First-principles data

1. SnSSe, 2D form: HSE06 (remark: doubtful) EA 5.13 eV